A recoiling O atom in HfO2 (monoclinic baddeleyite structure, axes a < b < c, β = 99°, bonded to 4 Hf, 192-atom cell at 0 K, kicked along [-1 0.34 0.28], 20° from pointing at a bonded neighbour, on a line that passes 0.7 Å from the Hf atom 2.0 Å ahead, one trajectory after a recoil of 29.7 eV) was studied in HSE06 on r2SCAN geometries (remark: not checked against measurements; the pseudopotentials are a few % off in the closest collision), where its maximum potential energy along the trajectory relative to the perfect crystal equals 21.54 eV. Within PBEsol on r2SCAN geometries, a recoiling Al atom in Al2O3 (corundum structure, bonded to 6 O, 190-atom cell at 0 K, kicked about 3° off [11-20], 29° from pointing at a bonded neighbour, on a line that passes 0.2 Å from the Al atom 4.8 Å ahead, one trajectory after a recoil of 42.8 eV) (remark: not checked against measurements) is found to have a maximum potential energy along the trajectory relative to the perfect crystal of 26.70 eV. Within HSE06 on r2SCAN geometries, a primary Si recoil in Si in #227 (E_PKA = 20.6 eV, one run, T = 0 K, 144 atoms, CN = 4 (Si), initial velocity along [-0.17 -0.23 1], 39° off the PKA→bonded neighbor vector, impact parameter b = 1.5 Å to Si 1.8 Å ahead) (remark: not checked against measurements) is found to have a maximum potential energy along the trajectory relative to the perfect crystal of 18.02 eV. A primary Ge recoil in ordered Si0.5Ge0.5 in #216 (E_PKA = 17.2 eV, one run, T = 0 K, 144 atoms, CN = 4 (Si), initial velocity along [0.32 -0.48 1], 26° off the PKA→bonded neighbor vector, impact parameter b = 1.1 Å to Si 2.2 Å ahead) was studied in r2SCAN molecular dynamics, where its E_pot(t = 668.33 fs) − E_pot(perfect crystal) equals 10.10 eV and its E_pot(t = 996.23 fs) − E_pot(perfect crystal) equals 9.10 eV. A primary N recoil in Si3N4 (β-Si3N4, 182-atom supercell, T = 0 K, single 56.3 eV recoil event, site not on a 3-fold axis, coordinated by 3 Si, initial velocity along [-0.03 -0.1 0.13 1], 60° from the vector to a bonded atom, Si lying 3.4 Å along and 0.3 Å off the recoil line) was studied in RPBE on r2SCAN geometries (remark: not checked against measurements), where its maximum potential energy along the trajectory relative to the perfect crystal equals 40.01 eV. A primary Si recoil in SiO2 (α-quartz phase, one run, 29.7 eV primary knock-on atom with 4 bonds to O, 180 atoms, T = 0 K, initial velocity along [-0.76 1 -0.24 0.7] at 9° to one of its bond vectors, aimed 0.2 Å off the O atom 1.6 Å ahead) was studied in HSE06 on r2SCAN geometries (remark: not checked against measurements), where its maximum potential energy along the trajectory relative to the perfect crystal equals 22.94 eV.